Relaxed structures from a DFT study of a recoiling Sb atom in AlSb (F-43m); bonded to 4 Al, 144-atom cell at 0 K, 52° from pointing at a bonded neighbour, on a line that passes 2.0 Å from the Al atom 4.7 Å ahead

They can include metastable forms, forms that only their symmetry keeps from distorting, and reference structures, such as a clean host or a free molecule. Many lattices were held, and may come from another functional. Learned potentials proposed many of the starting structures, and made any amorphous part.

A supercell after a recoil (72 Al and 72 Sb atoms), relaxed in r2SCAN:
144
Lattice="12.3627 -9.272 -9.272 12.3627 -9.272 9.272 -12.3627 -9.272 9.272" pbc="T T T"
Sb 10.904 -10.826 -7.715
Al 9.325 -9.281 -6.198
Al 12.471 -12.335 -6.137
Sb 10.893 -13.864 -4.614
Sb 7.774 -10.817 -4.645
Sb 14.001 -10.811 -4.559
Sb 17.047 -13.596 -4.34
Al 18.65 -15.349 -3.084
Al 9.332 -12.33 -3.078
Al 6.255 -9.212 -3.127
Al 12.468 -15.349 -3.048
Al 15.528 -11.834 -2.568
Sb 10.927 -16.963 -1.557
Sb 17.12 -16.953 -1.563
Sb 7.797 -13.911 -1.555
Sb 7.809 -7.69 -1.555
Sb 4.799 -4.57 -1.553
Sb 14.018 -13.827 -1.519
Sb 4.732 -10.783 -1.513
Sb 10.886 -10.808 -1.54
Al 0.219 -13.412 -0.103
Al 12.496 -18.492 -0.011
Al 9.339 -15.463 -0.001
Al 15.611 -15.354 -0.019
Al 6.274 -12.38 0.028
Al 12.399 -12.386 0.005
Al 9.341 -9.259 -0.014
Al 0.179 -6.084 -0.01
Al 6.364 -6.073 0.016
Al 3.242 -3.053 0.013
Al 3.372 -15.705 0.06
Al 3.349 -9.035 0.061
Sb 17.24 -13.627 1.245
Sb 14.007 -10.848 1.436
Sb 20.143 -17.02 1.514
Sb 14.067 -16.941 1.513
Sb 10.858 -13.896 1.532
Sb 4.783 -20.094 1.592
Sb 10.988 -20.062 1.558
Sb 1.7 -17.098 1.601
Sb 7.842 -17.033 1.571
Sb 4.781 -14.017 1.594
Sb 7.801 -10.795 1.554
Sb -1.353 -7.597 1.576
Sb 1.69 -4.56 1.583
Sb -1.533 -14.112 1.656
Sb 4.833 -7.492 1.663
Sb 1.89 -10.463 1.82
Al 18.645 -15.286 2.912
Al 12.508 -15.368 3.012
Al -2.96 -12.284 3.046
Al 15.615 -12.34 2.953
Al 9.423 -18.531 3.116
Al 15.573 -18.506 3.086
Al 0.14 -15.573 3.149
Al 3.228 -12.436 3.104
Al 9.334 -12.365 3.093
Al 6.291 -9.216 3.106
Al -2.991 -6.133 3.101
Al 6.308 -21.616 3.193
Al 3.255 -18.59 3.212
Al 6.279 -15.62 3.238
Al 0.108 -9.085 3.218
Al 3.253 -5.954 3.261
Sb 10.953 -16.87 4.541
Sb 17.139 -16.88 4.538
Sb -1.506 -17.027 4.642
Sb 1.669 -13.967 4.644
Sb -4.507 -13.865 4.567
Sb 7.804 -13.92 4.642
Sb 14.064 -13.839 4.558
Sb -1.392 -10.79 4.622
Sb 4.737 -10.803 4.625
Sb 10.908 -10.817 4.605
Sb -4.538 -7.735 4.58
Sb 7.915 -20.09 4.699
Sb 14.029 -20.06 4.659
Sb 7.828 -7.67 4.658
Sb 1.7 -7.588 4.726
Sb 4.869 -17.278 4.907
Al 9.481 -21.702 6.141
Al 12.49 -18.36 6.098
Al 15.619 -15.346 6.126
Al -6.033 -12.325 6.137
Al 12.489 -12.344 6.138
Al -6.077 -6.193 6.14
Al 15.549 -21.663 6.201
Al 0.047 -18.53 6.171
Al 3.235 -15.557 6.173
Al -3.007 -15.425 6.155
Al 9.388 -15.436 6.164
Al 0.135 -12.374 6.177
Al 6.268 -12.371 6.182
Al 9.356 -9.279 6.168
Al -2.969 -9.247 6.154
Al 3.21 -9.239 6.188
Al 6.394 -19.047 6.701
Sb 14.295 -23.71 7.503
Sb 10.705 -19.734 7.563
Sb 7.894 -23.123 7.725
Sb 1.644 -17.055 7.704
Sb 7.821 -16.966 7.717
Sb 14.095 -16.875 7.7
Sb -1.416 -13.931 7.712
Sb 4.714 -13.92 7.704
Sb 10.939 -13.879 7.707
Sb -4.442 -10.848 7.707
Sb 1.656 -10.794 7.717
Sb 7.816 -10.822 7.721
Sb 14.037 -10.822 7.715
Sb -7.487 -7.868 7.694
Sb 13.286 -20.342 8.518
Al 6.381 -21.109 8.742
Al 3.16 -19.049 8.738
Al 9.327 -24.803 9.231
Al 3.189 -12.368 9.247
Al 6.243 -9.282 9.246
Al 0.123 -15.498 9.255
Al 6.23 -15.495 9.254
Al -2.901 -12.351 9.284
Al 9.362 -12.373 9.266
Al -5.984 -9.366 9.292
Al -12.24 -9.315 9.287
Al 9.363 -18.325 9.384
Sb 4.663 -17.268 10.522
Sb 7.872 -20.041 10.743
Sb -1.46 -17 10.801
Sb 1.683 -13.952 10.782
Sb 7.797 -13.931 10.793
Sb 4.718 -10.824 10.81
Sb -4.474 -13.83 10.863
Al 3.243 -15.617 12.19
Al 0.098 -18.615 12.254
Al 6.273 -18.529 12.261
Al 0.19 -12.363 12.338
Al 6.26 -12.39 12.345
Al -2.96 -15.437 12.371
Sb 4.776 -20.096 13.835
Sb 1.703 -17.145 13.767
Sb 4.701 -13.983 13.831
Sb -1.316 -13.943 13.886
Al 0.13 -15.684 15.295
Al 3.238 -18.596 15.414
Sb -1.422 -17.049 16.987

A supercell after a recoil (72 Al and 72 Sb atoms), relaxed in r2SCAN:
144
Lattice="12.3627 -9.272 -9.272 12.3627 -9.272 9.272 -12.3627 -9.272 9.272" pbc="T T T"
Sb 10.986 -10.819 -7.674
Al 9.388 -9.283 -6.172
Al 12.554 -12.349 -6.105
Sb 10.945 -13.854 -4.592
Sb 17.076 -13.87 -4.554
Sb 7.817 -10.813 -4.635
Sb 14.147 -10.836 -4.502
Al 12.51 -15.419 -3.097
Al 9.372 -12.336 -3.074
Al 6.258 -9.262 -3.111
Al 15.757 -12.245 -2.803
Sb 10.941 -16.968 -1.562
Sb 7.823 -13.905 -1.557
Sb 7.814 -7.732 -1.564
Sb 4.795 -4.572 -1.554
Sb 14.061 -13.883 -1.513
Sb 4.726 -10.809 -1.543
Sb 10.928 -10.804 -1.542
Al 3.149 -3.089 -0.057
Al 0.116 -18.545 0.004
Al 12.437 -18.536 0.004
Al 3.268 -15.541 0.012
Al 15.545 -15.484 0.026
Al 9.374 -15.448 -0.02
Al 6.276 -12.364 -0.009
Al 12.463 -12.359 -0.014
Al 3.169 -9.264 0.015
Al 9.355 -9.283 -0.023
Al 0.12 -6.186 0.008
Al 6.277 -6.188 -0.015
Al 0.378 -12.652 0.241
Sb 7.872 -17.02 1.546
Sb 20.194 -17.019 1.542
Sb 10.899 -13.873 1.506
Sb 17.095 -13.886 1.501
Sb 7.812 -10.814 1.534
Sb 14.052 -10.847 1.514
Sb 17.064 -20.082 1.566
Sb 1.678 -17.032 1.566
Sb 13.987 -17.008 1.558
Sb -1.452 -14.008 1.587
Sb 4.774 -13.945 1.552
Sb -1.482 -7.661 1.581
Sb 4.727 -7.697 1.564
Sb 1.656 -4.62 1.553
Sb 1.848 -10.891 1.724
Al 12.47 -15.374 3.037
Al -3.024 -12.371 3.007
Al 0.112 -9.286 3.039
Al 12.471 -21.65 3.114
Al 18.627 -21.627 3.097
Al 3.222 -18.579 3.11
Al 9.418 -18.538 3.123
Al 15.513 -18.547 3.131
Al 0.112 -15.519 3.125
Al 6.338 -15.465 3.082
Al 18.661 -15.439 3.056
Al 9.357 -12.357 3.074
Al 15.585 -12.364 3.094
Al 6.271 -9.27 3.083
Al 3.178 -6.153 3.131
Al -2.962 -6.106 3.129
Al 3.344 -12.438 3.236
Sb 7.687 -20.209 4.42
Sb 4.748 -16.991 4.643
Sb 17.093 -16.964 4.61
Sb 10.996 -16.921 4.601
Sb -4.524 -13.906 4.611
Sb 7.838 -13.901 4.646
Sb 14.026 -13.883 4.619
Sb -1.46 -10.83 4.567
Sb 10.925 -10.825 4.599
Sb -4.507 -7.713 4.61
Sb 1.635 -7.737 4.628
Sb 7.826 -7.746 4.628
Sb 13.979 -20.11 4.692
Sb -1.428 -17.038 4.672
Sb 1.654 -13.947 4.658
Sb 4.809 -10.805 4.718
Al 9.153 -21.916 5.964
Al 6.602 -18.345 5.968
Al -2.946 -9.253 6.145
Al 15.56 -21.658 6.19
Al 0.137 -18.562 6.198
Al 12.45 -18.538 6.24
Al -2.99 -15.463 6.173
Al 3.213 -15.451 6.213
Al 9.406 -15.438 6.163
Al 15.619 -15.367 6.175
Al 0.073 -12.381 6.15
Al 6.344 -12.35 6.235
Al 12.454 -12.367 6.155
Al -6.027 -12.324 6.161
Al 3.16 -9.289 6.188
Al 9.383 -9.287 6.168
Al -6.068 -6.19 6.159
Al 6.239 -6.249 6.172
Sb 9.951 -19.609 6.707
Sb 14.099 -23.307 7.718
Sb 7.683 -23.212 7.737
Sb 1.737 -17.076 7.736
Sb 14.085 -16.909 7.688
Sb -1.416 -13.957 7.725
Sb 10.935 -13.899 7.738
Sb 4.705 -13.84 7.731
Sb -4.454 -10.819 7.712
Sb 1.587 -10.82 7.713
Sb 13.99 -10.803 7.675
Sb -7.563 -7.774 7.712
Sb 4.703 -7.766 7.739
Sb 7.833 -16.902 7.822
Sb 7.882 -10.818 7.778
Sb 11.953 -19.627 8.727
Al 6.028 -21.514 9.077
Al 3.302 -18.709 9.197
Al 9.459 -18.59 9.23
Al 9.339 -24.732 9.259
Al 0.148 -15.501 9.274
Al 6.238 -15.354 9.272
Al -2.957 -12.391 9.277
Al 9.427 -12.363 9.32
Al 3.145 -12.329 9.276
Al -6.016 -9.303 9.258
Al 6.268 -9.292 9.283
Sb 7.781 -20.125 10.65
Sb 4.775 -17.054 10.741
Sb -7.679 -10.809 10.724
Sb -1.439 -17.037 10.779
Sb -4.53 -13.939 10.799
Sb 1.649 -13.923 10.819
Sb 7.829 -13.876 10.841
Sb -1.434 -10.838 10.837
Al -6.244 -12.447 12.214
Al 0.123 -18.554 12.326
Al 6.363 -18.546 12.297
Al -2.987 -15.512 12.327
Al 3.203 -15.501 12.314
Sb 4.796 -20.066 13.861
Sb 1.67 -17.03 13.879
Sb -1.415 -14.016 13.859
Sb 4.731 -13.94 13.884
Al 3.231 -18.561 15.426
Al 0.123 -15.513 15.453
Sb -1.454 -17.008 16.999
